Calculations on OsIn3 in No. 136 with DFT-PBE yield an E_f of 0.04 eV/atom. With r2SCAN+U, we obtain for CoAsO4 in No. 65 (no spin) an E_f of -1.28 eV/atom.